Calculated properties

We ran r2SCAN+rVV10//rev-vdW-DF2 on the reaction Hf(NH3)F4* → HfF4* + NH3* on Hf/N-terminated HfN(100) (remark: the same calculation in rev-vdW-DF2 missed its lab check) and found that its intrinsic activation energy of the surface step, from the adsorbed reactant is 1.03 eV.

When the reaction HCOOH* → HCOO* + H* on Ru(10-15) precovered with 8.9 CO per nm² (1.35 nm² cell) is calculated with rev-vdW-DF2 (remark: this method missed its lab check on clean surfaces' barriers; the layer rearranges into a higher form than its reference, and a lower one may exist; the search may have missed a lower arrangement of the layer), the intrinsic activation energy of the surface step, from the adsorbed reactant is 0.54 eV.

When the reaction MoCp2Cl2* → MoCp2Cl* + Cl* on Mo(110) precovered with 3.4 C2H5 per nm² (surface cell area 1.75 nm²) is calculated with RPBE//rev-vdW-DF2 (remark: an adsorbed state may be short-lived; it may split as it lands), the intrinsic activation energy of the surface step, from the adsorbed reactant is 0.45 eV.

We ran optB88-vdW//rev-vdW-DF2 on the reaction SiCl4* → SiCl3* + Cl* on Si-terminated PtSi(011) (axes b < a < c) precovered with 3.8 CH2CHCH2 per nm² (surface cell area 1.58 nm²) (remark: the same calculation in rev-vdW-DF2 missed its lab check on clean surfaces' barriers; the barrier may be too high, as the path starts above the reactants' lowest state; the barrier may be too low, as DFT didn't follow the whole path) and found that its intrinsic activation energy of the surface step, from the adsorbed reactant is 1.22 eV and its energy of the activated complex relative to the reactant in the gas phase is 0.54 eV.